1. H-covered Si(001)-2×1, strained by +3.0% in its plane, neutral As atom on Si's site, 2.51 nm² simulation cell: RPBE//r²SCAN+rVV10 (remark: r2SCAN+rVV10 missed its lab check) ΔE_seg (L9 → L6), <0 favourable -0.01 eV, segregation energy from the ninth atomic layer to the top atomic layer, with that site's H gone to the gas as ½ H2 (negative if favourable) -0.91 eV
2. H-covered Si(001)-2×1, strained by +3.0% in its plane, neutral Ge atom on Si's site, 2.51 nm² simulation cell: rev-vdW-DF2//r²SCAN+rVV10 (remark: r2SCAN+rVV10 missed its lab check) ΔE_seg (L9 → L6), <0 favourable 0.00 eV
3. H-covered Si(001)-2×1, strained by +3.0% in its plane, neutral Sn atom on Si's site, 2.51 nm² cell: rev-vdW-DF2//r²SCAN+rVV10 (remark: r2SCAN+rVV10 missed its lab check) ΔE_seg (L9 → L6), <0 favourable -0.01 eV